Formula; Symmetry; System; Method; Remark; Result; lab value
silver tantalum chloride (AgTaCl₆); #148; neutral Clᵢ center, simulation box of 32 atoms; DFT-r2SCAN; -; "net spin moment of the cell 1 μB; largest spin moment on one atom 0.163 μB"; -
Zr-Au-In compound Zr₄Au₃In; #123; neutral V_Au center (site 2 of 3), 32-site supercell, all Δμ = 0 relative to the elemental phases; DFT-PBEsol; -; formation energy 2.77 eV; -
BaCINO; #62; -; DFT-PBEsol; -; formation energy -1.46 eV per atom; -
strontium magnesium indium germanide (SrMg₂InGe); #107; (100)-oriented surface, thickness t = 9.1 Å; DFT-r2SCAN; doubtful; density of states within about 0.2 eV of the Fermi level 0.354 states/eV per atom; -
hafnium molybdenum germanide (HfMoGe); #62; -; optB86b-vdW; -; density of states within about 0.4 eV of the Fermi level 0.468 states/eV per atom; -
magnesium iron germanide (MgFe₆Ge₄); #166; (0001)-oriented surface, thickness t = 13.0 Å; DFT-r2SCAN; -; magnetic moment 1.39 μB per atom; -
Y-Ru-Ni compound Y₃RuNi₂; #123; (101)-oriented surface, thickness t = 12.7 Å; DFT-PBEsol; -; work function 3.33 eV; -
indium gallium phosphide (In₂Ga₃P₅); #5; -; DFT-r2SCAN; -; formation energy -0.45 eV per atom; -
GeSc₅Te₅; #12; (100)-oriented surface, thickness t = 12.1 Å; r2SCAN+SOC; -; work function 4.00 eV; -
barium zirconium ruthenium oxide (Ba₂ZrRuO₆); #225; neutral V_Ba center, simulation box of 30 atoms; DFT-r2SCAN; -; "density of states within about 0.4 eV of the Fermi level 0.153 states/eV per atom; spin polarisation near the Fermi level -98.68 %; net spin moment of the cell 8 μB; largest spin moment on one atom 1.581 μB"; -
Mg2SeCl2; P-3m1; -; r2SCAN+D3(BJ); -; bulk modulus 33 GPa; -
YMn2B2; I4/mmm; (100) surface, 3.4 Å film; DFT-HSE06; doubtful: it includes the strain energy of another functional's geometry; surface energy 1.33 J/m²; -
La-Pt-Zn compound La₂Pt₆Zn; #164; -; DFT-PBEsol; -; density of states within about 0.4 eV of the Fermi level 0.394 states/eV per atom; -
hafnium silver sulfide (Hf₂AgS₄); #227; -; r2SCAN+SOC; -; formation energy -1.47 eV per atom; -
Mg2WRh3; P4/mmm; Sn substituting for Mg, 1 in 8; DFT-HSE06; -; density of states within about 0.4 eV of the Fermi level 0.397 states/eV per atom; -
Pt-Pd-Ag compound PtPd₃Ag₂; #11; (001)-oriented surface, thickness t = 8.4 Å; DFT-HSE06; -; density of states within about 0.2 eV of the Fermi level 0.603 states/eV per atom; -
Ta3Mo13; Amm2; -; HSE12s; -; density of states within about 0.4 eV of the Fermi level 0.406 states/eV per atom; -
RhCu2In; P4/mmm; -; DFT-r2SCAN; -; density of states within about 0.4 eV of the Fermi level 0.270 states/eV per atom; -
VPt3S4Se4; Pm; sheet, 1 layer; vdW-DF; -; largest spin moment on one atom 1.150 μB; -
hafnium titanium zirconium oxide (HfTi₅Zr₂O₂); #139; -; PBEsol+DMFT; -; "largest lasting moment of a d shell in the paramagnet 0.170 μB; largest instantaneous moment of a d shell 1.623 μB; mass enhancement of the quasiparticles 1.172"; -
Ti4InGa; C2/m; -; DFT-r2SCAN; -; shortest distance between two atoms 2.760 Å; -
Ir-Rh compound Ir₅Rh₃; #65; neutral V_Ir center (site 3 of 3), simulation box of 32 atoms; r2SCAN+SOC; -; density of states within about 0.4 eV of the Fermi level 1.044 states/eV per atom; -
sodium lithium thallium chloride (Na₂LiTlCl₆); #146; neutral Na_Tl center, simulation box of 40 atoms; DFT (LDA); -; "net spin moment of the cell 2 μB; largest spin moment on one atom 0.492 μB"; -
Ni-Ga-Al compound Ni₂Ga₂Al; #164; -; DFT-PBEsol; -; volume 13.4 Å³ per atom; -
tetragonal IrV; -; Ni_Ir center, on 1 of 16 sublattice sites; DFT-PBEsol; -; substitution energy 0.51 eV; -
silicon; #12; Al_Si center (site 1 of 4), Al doping level: 2.08%; WC; doubtful; "net spin moment of the cell 0.190 μB; largest spin moment on one atom 0.015 μB"; -
chalcopyrite-ordered As₂GaIn; -; (110)-oriented surface, thickness t = 12.5 Å; DFT-HSE06; -; calculated smallest direct gap 1.406 eV; bulk Ga0.5In0.5As (alloy, F-43m): band gap 0.75 eV
NiZnAs; F-43m; Pd substituting for Ni, 1 in 8; DFT-PBEsol; -; substitution energy -0.05 eV; -
V-Fe-Pt compound VFe₂Pt₉; #123; neutral Vac_V center, simulation box of 48 atoms; SOGGA11; -; "density of states within about 0.4 eV of the Fermi level 1.136 states/eV per atom; spin polarisation near the Fermi level -22.94 %; net spin moment of the cell 35.86 μB; largest spin moment on one atom 3.307 μB"; -
Mg-Y-Sc compound Mg₂Y₃Sc; -; (101) surface slab, ~14 Å thick ({301} of the parent tetragonal lattice), outermost Mg replaced by Li; DFT-r2SCAN; -; density of states within about 0.2 eV of the Fermi level 1.326 states/eV per atom; -
palladium platinum germanide (PdPt₃Ge₂); #26; neutral V_Pt center (site 1 of 3), 24-site supercell, all Δμ = 0 relative to the elemental phases; r2SCAN+SOC; doubtful: it includes the strain energy of another functional's geometry; formation energy 0.67 eV; -
rubidium hexafluorosilicate; #225; (110)-oriented surface, thickness t = 11.9 Å; DFT-PBEsol; -; electron affinity 1.36 eV; -